DFT results

CoNi4Cu2 [C2/m]; HSE12s (remark: doubtful); volume per atom: 12.4 Å^3/atom
Ca2YS3 [P-3m1, no. 164]; WC; electronic DOS in a window of about ±0.2 eV centered on the Fermi energy: 0.226 states/eV per atom
Ir2Ta [Pnma, no. 62]; SevenNet-0 (machine-learned potential) (remark: without LO-TO splitting); ω_max(Γ): 134 cm-1
GaPd6Te [P4/mmm, no. 123]; r2SCAN; calculated band gap: 0.00 eV